Computed values

Within r2SCAN+rVV10, the reaction Hf(NMe2)4 → Hf(NMe2)3* + NMe2* (opening one of the surface's Si-N bonds; Hf(NMe2)4 = tetrakis(dimethylamido)hafnium) on a-Si<sub>3</sub>N<sub>4</sub> with 4.3 F/nm² and 4.3 NH/nm² (1.16 nm² surface unit cell) (remark: its edge-sharing tetrahedra may be unusually reactive; one patch of a glass that a learned potential made; the slab has a lower form) is found to have a r(Hf–N) for the bond formed, product structure of 2.07 Å and a r(N–Si) for the bond formed, product structure of 1.71 Å.